First-principles data

With r2SCAN+rVV10, we obtain for HgCdZn [Fmmm] a magnetic moment per atom of 0.00 Bohr magnetons per atom.
Calculations on BaY2ZrTe6 [P-31m] with DFT-r2SCAN yield a calculated Kane energy E_P of the lowest direct interband transition of 0.53 eV.
With DFT-r2SCAN, we obtain for orthorhombic Al2Si [Immm, No. 71] a volume of 15.1 Å³/atom.
Calculations on rhombohedral Mg2HfTiO6 [R3, No. 146] with DFT-r2SCAN yield an enthalpy of formation of -3.32 eV per atom.